| compound | system | theory | remark | stable charge across the gap of amorphous InGaZnO4 [e] |
|---|---|---|---|---|
| W replacing Ga near the amorphous SiO₂/amorphous InGaZnO₄ interface (structural model 2) | within non-crystalline InGaZnO₄, 6.8 Å from interface no. 1 | TASK | one site in one model; shallow levels aren't counted; includes a wider rearrangement of the stack | 3 |